First-principles data

DFT (r2SCAN) run on Al₃AgSr₂Ge₄ [P-4m2, No. 115] finished: plasma energy = 4.45 eV, square root of the mean-square Fermi velocity = 8.99 ×10⁵ m/s, product of electrical resistivity ρ and carrier mean free path λ = 28.1 ×10⁻¹⁶ Ω m², lowest free-carrier plasma energy = 1.43 eV, plasma frequency along the direction where it is highest = 5.36 eV, ρλ along the most favorable axis = 20.7 ×10⁻¹⁶ Ω m²
DFT (r2SCAN) run on Ir₃La₇ [P6₃mc, No. 186] finished: plasma energy = 1.95 eV, square root of the mean-square Fermi velocity = 2.10 ×10⁵ m/s, product of electrical resistivity ρ and carrier mean free path λ = 29.1 ×10⁻¹⁶ Ω m², lowest free-carrier plasma energy = 1.73 eV, plasma frequency along the direction where it is highest = 2.33 eV, ρλ along the most favorable axis = 21.0 ×10⁻¹⁶ Ω m²
DFT (r2SCAN) run on Al₂Ga₉In₃ [Immm, No. 71] finished: plasma energy = 6.74 eV, square root of the mean-square Fermi velocity = 10.1 ×10⁵ m/s, product of electrical resistivity ρ and carrier mean free path λ = 11.8 ×10⁻¹⁶ Ω m², lowest free-carrier plasma energy = 6.03 eV, plasma frequency along the direction where it is highest = 7.64 eV, ρλ along the most favorable axis = 9.57 ×10⁻¹⁶ Ω m²
DFT (r2SCAN) run on Fe₂Ge₃ [R-3c, No. 167] finished: plasma energy = 1.83 eV, square root of the mean-square Fermi velocity = 1.55 ×10⁵ m/s, product of electrical resistivity ρ and carrier mean free path λ = 30.5 ×10⁻¹⁶ Ω m², lowest free-carrier plasma energy = 1.50 eV, plasma frequency along the direction where it is highest = 1.98 eV, ρλ along the most favorable axis = 23.7 ×10⁻¹⁶ Ω m²
DFT (r2SCAN) run on FeNb₄Si₃ [I4/mcm, No. 140] finished: plasma energy = 2.22 eV, square root of the mean-square Fermi velocity = 2.87 ×10⁵ m/s, product of electrical resistivity ρ and carrier mean free path λ = 31.3 ×10⁻¹⁶ Ω m², lowest free-carrier plasma energy = 2.14 eV, plasma frequency along the direction where it is highest = 2.39 eV, ρλ along the most favorable axis = 24.4 ×10⁻¹⁶ Ω m²
DFT (r2SCAN) run on GaMgSr₂ [Fm-3m, No. 225] finished: plasma energy = 4.20 eV, square root of the mean-square Fermi velocity = 5.55 ×10⁵ m/s, product of electrical resistivity ρ and carrier mean free path λ = 16.5 ×10⁻¹⁶ Ω m²
DFT (r2SCAN) run on Al₂Cu₂IrNiTi₂ [P-4m2, No. 115] finished: plasma energy = 3.18 eV, square root of the mean-square Fermi velocity = 2.84 ×10⁵ m/s, product of electrical resistivity ρ and carrier mean free path λ = 14.3 ×10⁻¹⁶ Ω m², lowest free-carrier plasma energy = 3.07 eV, plasma frequency along the direction where it is highest = 3.40 eV, ρλ along the most favorable axis = 13.1 ×10⁻¹⁶ Ω m²
DFT (r2SCAN) run on Al₄AuPt₃La₂ [P-4m2, No. 115] finished: plasma energy = 4.46 eV, square root of the mean-square Fermi velocity = 4.67 ×10⁵ m/s, product of electrical resistivity ρ and carrier mean free path λ = 12.5 ×10⁻¹⁶ Ω m², lowest free-carrier plasma energy = 2.98 eV, plasma frequency along the direction where it is highest = 5.04 eV, ρλ along the most favorable axis = 9.84 ×10⁻¹⁶ Ω m²